Formula & Space group & Theory & Result \\
\hline
LaN & Pmmn, #59 & r²SCAN shifted to the HSE06 gap & computed onset energy in excess of the band gap E$_g$ 0.21 eV; direct absorption edge (α = 10 μm⁻¹) 1.47 eV; direct optical absorption coefficient α at λ = 589 nm 19 per μm; ideal solar cell efficiency for a 0.5 μm thick absorber with direct absorption only 24.9 % \\
Rb$_2$Cd$_2$Te$_2$S & C2/m, #12 & r²SCAN+rVV10 shifted to the HSE06 gap & computed onset energy in excess of the band gap E$_g$ 0.10 eV; direct absorption edge (α = 10 μm⁻¹) 2.88 eV; direct optical absorption coefficient α at λ = 589 nm 0.00 per μm; ideal solar cell efficiency for a 0.5 μm thick absorber with direct absorption only 11.9 % \\
Ba$_2$Cu$_3$MgF$_{14}$ & P$\bar{1}$, #2 & r²SCAN shifted to the HSE06 gap & computed onset energy in excess of the band gap E$_g$ 0.00 eV; direct absorption edge (α = 10 μm⁻¹) 1.95 eV \\
La$_4$N$_2$Se$_2$S & C2/m, #12 & r²SCAN shifted to the HSE06 gap & computed onset energy in excess of the band gap E$_g$ 0.57 eV; direct absorption edge (α = 10 μm⁻¹) 3.50 eV; direct optical absorption coefficient α at λ = 589 nm 0.55 per μm; ideal solar cell efficiency for a 0.5 μm thick absorber with direct absorption only 15.1 % \\
KLiPb$_2$Br$_6$ & R3, #146 & r²SCAN shifted to the HSE06 gap with spin–orbit coupling & computed onset energy in excess of the band gap E$_g$ 0.03 eV; direct absorption edge (α = 10 μm⁻¹) 3.24 eV; direct optical absorption coefficient α at λ = 589 nm 0.00 per μm; ideal solar cell efficiency for a 0.5 μm thick absorber with direct absorption only 8.6 % \\
Lu$_3$Mg$_2$VS$_8$ & R$\bar{3}$m, #166 & r²SCAN shifted to the HSE06 gap & computed onset energy in excess of the band gap E$_g$ 0.21 eV; direct absorption edge (α = 10 μm⁻¹) 4.10 eV; direct optical absorption coefficient α at λ = 589 nm 0.00 per μm; ideal solar cell efficiency for a 0.5 μm thick absorber with direct absorption only 14.7 % \\
Tl2PdI4 & P4/mmm & r²SCAN+rVV10 shifted to the HSE06 gap & computed onset energy in excess of the band gap E$_g$ 1.27 eV; direct absorption edge (α = 10 μm⁻¹) 2.75 eV; direct optical absorption coefficient α at λ = 589 nm 0.34 per μm; ideal solar cell efficiency for a 0.5 μm thick absorber with direct absorption only 8.8 % \\
Ba$_2$CaSe$_3$ & Fddd, #70 & r²SCAN+rVV10 shifted to the HSE06 gap & computed onset energy in excess of the band gap E$_g$ 0.32 eV; direct absorption edge (α = 10 μm⁻¹) 3.36 eV; direct optical absorption coefficient α at λ = 589 nm 0.00 per μm; ideal solar cell efficiency for a 0.5 μm thick absorber with direct absorption only 3.5 % \\